{"compound": "LaIrZn", "space_group": "P-6m2", "system": "(11-20) surface, 4.3 Å film", "method": "GGA-PBEsol", "E_vac − EF [eV]": 2.99}
{"compound": "Au3GaSn", "space_group": "P21/m", "system": "(010) surface, 4.2 Å film", "method": "WC", "E_vac − EF [eV]": 4.42}
{"compound": "WMoGe2", "space_group": "P-6m2", "system": "(11-20) surface plane, film thickness 9.5 Å", "method": "optB88-vdW", "E_vac − EF [eV]": 4.37}
{"compound": "ThCr2Si2-type SrCo2Si2", "system": "(1 0 0) surface plane, film thickness 7.8 Å", "method": "mBEEF", "E_vac − EF [eV]": 3.90}
{"compound": "MnPSe4", "space_group": "C2/m", "system": "ultrathin sheet, 1 ML", "method": "rVV10", "E_vac − EF [eV]": 5.34}
{"compound": "Ti2W2C3", "space_group": "C2/m", "system": "(1 1 0) surface plane, film thickness 8.7 Å", "method": "GGA-PBEsol", "E_vac − EF [eV]": 3.41}
{"compound": "Pd5AgZn4", "space_group": "P4/mmm", "system": "(1 0 1) surface plane, film thickness 11.4 Å", "method": "r²SCAN+rVV10", "remark": "doubtful", "E_vac − EF [eV]": 4.23}
{"compound": "LaIrAl2", "space_group": "Cmcm", "system": "(1 1 0) surface plane, film thickness 7.8 Å", "method": "optB88-vdW", "E_vac − EF [eV]": 3.96}
{"compound": "Fe2Co3Pd3", "space_group": "P3m1", "system": "(11-20) surface plane, film thickness 4.0 Å", "method": "HISS", "remark": "doubtful", "E_vac − EF [eV]": 4.07}
{"compound": "SrLa2Cu6", "space_group": "P6/mmm", "system": "(10-10) surface plane, film thickness 12.8 Å", "method": "GGA-PBEsol", "E_vac − EF [eV]": 3.35}
{"compound": "RuIr4Co3", "space_group": "P4/mmm", "system": "(110) surface, 5.6 Å film", "method": "N12", "remark": "doubtful", "E_vac − EF [eV]": 4.84}
{"compound": "Ni3InAl2", "system": "film with its surfaces parallel to the (110) planes, roughly 8 angstroms thick, using the ordered phase's crystallographic axes, outermost aluminum atoms replaced by silicon", "method": "r²SCAN", "E_vac − EF [eV]": 4.82}